First-principles data

beta-Si3N4 (P63/m), Bi on Si's site, charge -2, spin 1/2, about Cs symmetry, nucleus: Si with 4 N at 1.67 to 1.77 Å, 2.92 Å from the atom with the most spin, mean of 2 alike by DD-PBE0 on HSE06 geometries => Voronoi spin population of the atom 0.022 electrons
fluorinated rutile SnO2(110) (9.3 F/nm²), reaction Sn* + 4 F* + 2 N2H4(g) → Sn vacancy + SnF4(N2H4)2(g) at a top Sn atom (originally bonded to 5 O and 1 F), cell area 1.29 nm² by RPBE//r²SCAN+rVV10 (remark: not checked against measurements; sensitive to the slab's thickness) => overall reaction energy per removed atom 0.95 eV
diamond-cubic Ge (Fd-3m), Ga on Ge's site next to S on Ge's site, net spin 1 μB at charge 0 and 0 μB at charge -1 by HSE (remark: it has rearranged away from the named sites; such values missed their lab check) => relaxation energy in charge state 0, from the equilibrium geometry of charge state -1 0.62 eV, relaxation energy in charge state -1, from the equilibrium geometry of charge state 0 0.23 eV
amorphous In-Ga mixed oxide with a molar In-to-Ga ratio of 1:2, O atom (bonded to 1 In and 3 Ga; 3.17 Å from the defect) at an O vacancy holding one H (charge +1; as H on metal; the missing O was bonded to 2 Ga; nearest metals Ga at 1.8 Å, Ga at 2.0 Å, Ga at 2.7 Å, In at 3.3 Å and In at 3.6 Å) by r²SCAN (remark: such values missed their lab check; a learned potential made the glass; the sign means little, as η is near 1) => ¹⁷O quadrupole coupling C_Q (eQV_zz/h) -3.61 MHz, quadrupole asymmetry parameter η 0.92
SF4 adsorbed on bare monoclinic ZrO2(-111), coverage 0.75 per nm², reacted: split into SF3 (on O and Zr) and F (on Zr), 1 S-F bond opened by ωB97M-V//r²SCAN+rVV10 (remark: not checked against measurements; other products may be lower) => reactive adsorption energy relative to the gas-phase molecule (negative = exothermic) -3.02 eV
interstitial O in amorphous In-Ga-Zn oxide (In:Ga:Zn = 3:1:1), at a site where it rests at charge 0 as a peroxide ion, with O bonded to Zn at 1.97 Å, Ga at 2.04 Å, and O bonded to In at 2.09 Å, In at 2.19 Å by HSE06 (relaxed in HSE06) (remark: a learned potential made the glass; not checked against measurements, and a related check on crystals missed; one site in one model; includes a lasting rearrangement of the glass) => (0/-1) defect level below the bottom of the conduction band -0.25 eV, (-1/-2) defect level below the bottom of the conduction band 1.26 eV, (-1/-2) defect level above the top of the valence band 0.97 eV
the aqueous conversion of [Co(C10H8N2)(H2O)4]²⁺ (octahedral, quartet, ligand bound by 2 ring N) to [Co(C10H8N2)(H2O)3]²⁺ (trigonal bipyramidal, quartet, ligand bound by 2 ring N), balanced by liquid water; ligand, in any protonation state: 2,2′-bipyridine by r²SCAN-D4/SMD//B3LYP-D4 with no outer waters (remark: not checked against measurements) => standard Gibbs energy difference (products − reactants) at 25 °C 12.7 kJ/mol
molybdenum disilicide (MoSi2) (I4/mmm), Mo randomly substituted for Si, 18% Si-site defects, equivalent to 12.2 in every 100 lattice sites, spins initialized ferromagnetically by r²SCAN on PBEsol geometries (remark: a cell changed shape, which a film might not allow; this functional tends to overestimate metals' moments; relaxed without spin) => mean absolute local magnetic moment 0.00 μ_B, largest local magnetic moment magnitude 0.00 μ_B
ZnMgSe2 (P-4m2), substitutional Ge on the Zn site, atomically ordered alloy by HSE (remark: a charge may not be stable) => emission bandwidth at room temperature for hole capture by a center of charge 0 0.39 eV
Ga-doped monoclinic Hf0.25Zr0.75O2 (P21/c) with Ga on 12.5% of cation sites and charge-compensating vacancies on 3.12% of O sites, zero external stress, random alloy modelled by one Zr21Hf7Ga4O62 SQS by HSE06 on r²SCAN+rVV10 geometries (remark: not checked against measurements) => calculated band gap Eg (counting any defect levels) 5.32 eV
rutile titanium dioxide, substitutional Rh on the Ti site, charge +2, spin 3/2, about C2 symmetry, nucleus: Ti with 6 O at 1.80 to 2.19 Å, 3.07 Å from the atom with the most spin, mean of 2 alike by PBEsol on HSE06 geometries (remark: not checked against measurements; the ground state is unsure) => quadrupole coupling constant eQV_zz/h for titanium-47 18.4 MHz
tausonite (strontium titanate), W interstitial defect by DD-RSH-CAM (remark: a lower state may be missing; spin-orbit coupling matters here, and is left out; less sure for a partly filled d or f shell; this method missed its lab check) => (+4/+1) defect level above the top of the valence band 3.48 eV, (+4/+1) defect level below the bottom of the conduction band 0.79 eV